{"formula": "AlZnPSe", "sg": "R3m", "case": "free holes", "xc": "r²SCAN with spin–orbit coupling", "S at carrier concentration 1e+18 cm⁻³ and T = 300 K [uV/K]": 509, "S at carrier concentration 1e+19 cm⁻³ and T = 300 K [uV/K]": 318, "S at carrier concentration 1e+20 cm⁻³ and T = 300 K [uV/K]": 158, "S at carrier concentration 1e+21 cm⁻³ and T = 300 K [uV/K]": 61}